HSE06//r2SCAN+rVV10 run on F-substituted OH/Si(111) (one OH atop each outermost Si, 5.2 OH per nm² replaced), removal of one surface atom as SiF2(g), 1.15 nm² surface cell (remark: not checked against measurements; an upper bound) finished: ΔE_removal at the most favorable site found, with any ligands drawn from the surface = 5.17 eV
LAK on r2SCAN geometries run on Ga2O3 in the amorphous state, Ga atom (neighbours O at 1.84, 1.84 and 1.94 Å; H at 1.54 Å; nearest metal Ga at 2.92 Å; 1.54 Å from the defect) at an O vacancy with one H 3.0 Å away (charge -1; as H on metal; the missing O was bonded to 3 Ga; the metals nearest to the vacant site are Ga at 1.5 Å, Ga at 1.8 Å, Ga at 2.3 Å, Ga at 3.2 Å and Ga at 3.5 Å) (remark: such values missed their lab check; a learned potential made the glass; metals trap two of the electrons) finished: nuclear quadrupole coupling constant C_Q of ⁷¹Ga = -24.6 MHz, quadrupolar asymmetry = 0.72
PBEsol on rescaled r2SCAN geometries run on TiSi (Pnma), Br trapped at a vacancy of Si, Br next to 5 Ti and 2 Si, including the vacancy's formation, Br taken from Br2 gas, removed Si referred to the pure element (remark: not checked against measurements) finished: dissolution energy neglecting zero-point vibrations = 2.69 eV, dissolution energy with r2SCAN zero-point correction = 2.72 eV
r2SCAN+rVV10 run on arsenic(III) selenide (As2Se3) (#12), Li interstitial (remark: this charge state isn't settled) finished: lithium Bader net charge at a total defect charge of -1 = 0.89 e
HSE06 on r2SCAN geometries run on amorphous In-Ga-Zn-O (In:Ga:Zn = 2:1:1), O atom (bonded to 3 In; to 4 In without the defect; 3.09 Å from the defect) at an O vacancy holding two H (charge 0; as two H on metals; the missing O was bonded to 1 In, 2 Ga and 1 Zn; nearest metals Ga at 1.7 Å, Zn at 1.8 Å, In at 2.2 Å, Ga at 3.1 Å and In at 3.7 Å) (remark: such values missed their lab check; a learned potential made the glass) finished: ¹⁷O QCC (C_Q) = 3.86 MHz
RPBE run on Hf at the coincidence interface of Mo(110) with Ta-terminated WC-type TaN(0001), one solute atom per 1.05 nm², matched at 15:14 surface cells, rotated by 0.4°, TaN strained by 1.4% and -0.7% (remark: the same calculation in r2SCAN missed its lab check; an idealized interface, with no sites tried inside the TaN) finished: free-surface minus interface segregation energy per solute atom (Rice-Wang, negative = embrittling), with the solute on the TaN fracture surface = 0.56 eV
DD-r2SCAN + one-dimensional multiphonon theory with HSE06 coupling run on β-silicon nitride, pair made of P at the Si position and P at the Si position, total spin moment of 0 μB in the 0 charge state and 1 μB in the -1 charge state (remark: it has rearranged away from the named sites; one charge is never the lowest (negative U); from an extrapolated curve; such values missed their lab check badly, and real capture can be far faster) finished: direct multiphonon-emission cross section for conduction-band electron capture at room temperature, q = 0 = 3.5e-15 cm²
one-shot HSE06 on r2SCAN+rVV10 orbitals and geometries run on unsupported monoclinic θ-Al2O3(001) film (C2/m, 6 cation layers), 2×1, each face 1 × (O → 2 F) per 34 Å² cell, cell for indices 11.8 × 2.9 × 5.6 Å (remark: not checked against measurements) finished: formation energy of the F-substituted slab from the clean slab and HF with loss of H2O, per O replaced by 2 F (negative if favourable) = -2.337 eV, ionisation energy minus that of the adsorbate-free film (taken from the bulk valence band edge, mean of both sides) = -1.54 eV
r2SCAN+rVV10//rev-vdW-DF2 run on reaction TiCpNCl3* → TiCpCl3* + N* on N/Ti-terminated TiN(100) (remark: the same calculation in rev-vdW-DF2 missed its lab check; no saddle was found on the path) finished: activation energy along the proposed path, from the adsorbed reactant = 2.72 eV
rev-vdW-DF2 run on pristine (111) facet of Au, ordered monolayer of the amine C10H6F17N (R-NH2 → RNH2*, R = 1H,1H,2H,2H-perfluorodecyl), 2.29 molecules/nm², 1 per cell (remark: this kind of calculation missed its lab check; such changes were mostly too negative; without the herringbone reconstruction) finished: work function change upon coating = -0.97 eV
DFT-PBEsol run on H diffusion along the coincidence interface of Ir(111) with β-Si3N4(0001), matched at 25:3 surface cells, rotated by 30°, Si3N4 strained by 3.2% and 3.2% (remark: the same calculation in r2SCAN missed its lab check; an idealized interface; some host atoms leave their sites in the lowest form) finished: barrier to interstitial diffusion of H along [-101] = 1.24 eV, barrier to interstitial diffusion of H along [1-21] = 1.24 eV
LAK ΔSCF on r2SCAN geometries run on TiN(111)/o-Hf0.5Zr0.5O2/TiN(111) capacitor, O atom (bonded to 1 Zr at 2.02 Å and 3 Ti at 2.09 to 2.11 Å; 3.0 Å from the defect's centre; 1.1 Å outside the electrode's outer plane that the polarization points towards) at interstitial N (1.4 Å outside the electrode's outer plane that the polarization points towards) in a stack (remark: atoms' shifts narrowly missed their lab check; one small model of the interface; the stack's own moments are left out; the shift's zero is unsure by a few tenths of an eV) finished: O 1s core-level shift vs. the average line 3–5.5 Å from the metal in pristine orthorhombic Hf0.5Zr0.5O2 = -0.27 eV